Crystal & Space group & Method & E_form [eV/atom] \\
\hline
Cs2CuGaAs2 & Ibam & r2SCAN+rVV10 & -0.5 \\
intermetallic ScZr2Au2 & I4/mmm, #139 & r2SCAN meta-GGA & -0.6 \\
AlSiS3 & R-3, #148 & r2SCAN+rVV10 & -0.9 \\
CrSnTe2 & R-3m & r2SCAN+rVV10 & -0.3 \\
PdSc15O16(SeO3)8 & P1, #1 & r2SCAN meta-GGA & -2.6 \\
Na2Sr4(O2)5 & C2/m & r2SCAN meta-GGA & -1.9 \\
Rb4Mg4RhBi3 & C2/m & r2SCAN meta-GGA & -0.4 \\
intermetallic MgAu2 & I4/mmm, #139 & r2SCAN meta-GGA & -0.5 \\
CsBa2Au5 & Cmcm & r2SCAN meta-GGA & -0.7 \\
Sr16Cr7SnW8O48 & R3, #146 & r2SCAN+U & -2.7 \\
Mg2TeSe & P63/mmc & r2SCAN+rVV10 & -1.2 \\
CsSr2Ir2Si7 & Cmcm & r2SCAN meta-GGA & -0.5 \\
intermetallic Ti16WRu15 & Fm-3m, #225 & r2SCAN meta-GGA & -0.8 \\
Zr6SiBr12 & R-3, #148 & r2SCAN+rVV10 & -1.4 \\
KB2C4N & P1, #1 & r2SCAN+rVV10 & -0.4 \\
lanthanum iridium boride LaIr3B & R3m, #160 & r2SCAN meta-GGA & -0.7 \\
intermetallic MnFe5Co6 & Immm, #71 & r2SCAN meta-GGA & -0.2 \\
tantalum niobium carbide TaNb5C6 & C2/m, #12 & r2SCAN meta-GGA & -0.6 \\
Hf23TiO24N16 & Pmm2, #25 & r2SCANh & -3.0 \\
lithium indium oxide Li5InO4 & Pbca, #61 & HSE06 hybrid DFT & -1.8 \\
Pb2Bi2Cu2O4TeSe & Pmma, #51 & r2SCAN+rVV10 & -0.9 \\
Ruddlesden-Popper Ba2ZrS4 & - & vdW-DF3-opt2 & -2.1 \\
Li53N18H & P3m1, #156 & HSE06 hybrid DFT & -0.4 \\
bismuth zinc oxide Bi4ZnO9 & P2/c, #13 & r2SCAN meta-GGA & -1.1 \\